the (0001) hexagonal close-packed Ru surface (8.6 Å film) was studied in PET-OMat-S (machine-learned potential), where its surface energy per unit area equals 2.5 J/m².
Within DFT (PBEsol), the (11-20) surface of CrN [P-6m2] (7.9 Å film) (remark: doubtful) is found to have a surface energy per unit area of 3.0 J/m².
Within PET-OMat-S (machine-learned potential), the (001) C38-type MnAlGe surface (17.5 Å film) is found to have a surface energy per unit area of 1.1 J/m².
Within DFT (PBE), the (10-10) CaCdPb surface [P-62m] (13.3 Å film) is found to have an E$_{vac}$ − E$_F$ of 2.7 eV.